## ordered Sn0.5Ge0.5Se0.125S0.875 (No. 4)
r²SCAN results
minimum VB1–VB2 splitting over states near the VBM: 0.11 eV
hole effective mass in the lightest direction: 0.26 m_e
effective hole mass m_h* along the direction of largest mass: 3.64 m_e
energy separation to the next band at the valence band maximum: 0.47 eV
⟨m_h*⟩ parallel to the layers (r²SCAN): 0.28 m_e